Computed values

* BaPdPtGa5 [Imm2]: DFT-r2SCAN ρλ product along the least favorable axis 24.5 ×10⁻¹⁶ Ω m²
* MnCr2Se4 [C2/m]: DFT-r2SCAN band gap pressure coefficient -8.7 meV/GPa, calculated slope of E_g versus the natural logarithm of volume 0.53 eV, calculated change in the smallest direct energy gap per unit volumetric strain 0.54 eV, d(log moment)/d(log volume) 0.36, bulk modulus B 61.1 GPa
* Na2MgSiO4 [Pc]: r2SCAN shifted to the HSE06 gap refractive index extrapolated to infinite wavelength 1.53, high-frequency dielectric constant 2.35, n at 589 nm 1.55, birefringence in the long-wavelength limit 0.007, birefringence Δn at 589 nm 0.007, Abbe no. 60 [experiment: Na2MgSiO4 (isometric): refractive index 1.523 (at 589 nm)]
* NiIrGe2 [Pmc21], Mössbauer hyperfine parameters of 193Ir: DFT-r2SCAN Ir isomer shift δ (vs. Ir metal) -0.56 mm/s
* YNiZnSi2 [I-4m2]: DFT-r2SCAN 3p-projected electron count per Si site in the occupied bands 3.3, centre of gravity of the occupied Si 3p states with respect to the Fermi energy -3.85 eV
* Sr2CuNpS5 [Cmc21]: DFT-r2SCAN Cu-site μ_spin magnitude (incl. SOC) 0.18 μ_B, Np-site μ_spin magnitude (incl. SOC) 2.41 μ_B
* TiFeCoIn [F-43m]: DFT-r2SCAN bulk/shear modulus ratio 1.75, compressional wave velocity 5.40 km/s, speed of sound (transverse waves) 3.08 km/s, average sound velocity 3.42 km/s, θ_D 419 K, κ_L,min 1.1 W/(m K)
* C14H10BrNS [P-1]: r2SCAN+rVV10 elastic stiffness constant C45 1.6 GPa, elastic stiffness constant C46 3.3 GPa, elastic stiffness constant C56 1.6 GPa
* NbAg4Zn5 [P4/mmm]: DFT-r2SCAN wavelength of the reflectance dip 610 nm, minimum reflectance of the dip 59 %
* PmSmO2Cl2 [P4mm]: DFT-r2SCAN formation enthalpy -3.42 eV atom⁻¹
* Dy5S7 [C2/m]: DFT-r2SCAN density of electronic states at ε_F 0.11 per eV per atom
* ordered Ba0.5Ca0.5In0.5Ga0.5 [F-43m]: DFT-r2SCAN Drude plasma frequency 3.81 eV, rms electron group velocity at E_F 6.08 ×10⁵ m/s, ρλ 22.1 ×10⁻¹⁶ Ω m²
* RbEuP4O12 [P21/c]: DFT-r2SCAN first-neighbor distance r(P–O) 1.48 Å, first-neighbor distance r(Eu–O) 2.34 Å, first-neighbor distance r(Rb–O) 2.91 Å
* LiSrSbS3 [P21/c]: DFT-HSE06 calculated smallest direct gap 2.51 eV, calculated fundamental gap including spin–orbit effects 2.45 eV, calculated direct band gap with SOC 2.48 eV
* Mg6NiRh2 [P42/mnm]: DFT-r2SCAN interband contribution to ε_2 at 3 eV 11, interband contribution to ε_2 at 5 eV 4.3
* SrFePoO6 [C2]: r2SCAN+U μ_0M 0.36 T